DFT results

compound  symmetry  functional  mean density of states in a window of roughly ±0.4 eV centred on EF [states/eV per atom]
Hf4SSe5Te2  Pm  DFT (LDA)  0.408